Calculations on Au2Ge2BiSb in Pm (+0.5% uniaxial strain along [001]) with r2SCAN (remark: without LO-TO splitting) yield an ω_max(Γ) of 149 cm⁻¹.
Calculations on Au2ZrCl6 in P-3m1 with PBEsol yield a direction-averaged optical dielectric constant of 4.294 and a polarization-averaged long-wavelength refractive index of 2.072.
With PET-OMAD-S (machine-learned potential), we obtain for Lu2S2Te in Immm an average volume per atom of 27.6 Å³ per atom.
With MS1, we obtain for K2VBr3F in Immm (remark: not the ground state) a magnetic moment of 0.43 μB/atom.
Calculations on ordered Hf0.5Zr0.5Mo2 in F-43m with LDA yield a N(E) within ~0.2 eV of EF of 0.539 states/eV per atom.
Calculations on Ba2AuAs in R-3m with PBEsol yield an average volume per atom of 35.8 Å³ per atom.
Calculations on ordered ZnS0.25Se0.75 in P3m1 (at 6 GPa) with HSE06 (remark: without LO-TO splitting) yield an ω_max(Γ) of 346 cm⁻¹.
With PBEsol, we obtain for brownmillerite-type Sr2In2O5 (+2% uniaxial strain along [001]) a computed energy band gap of 1.04 eV.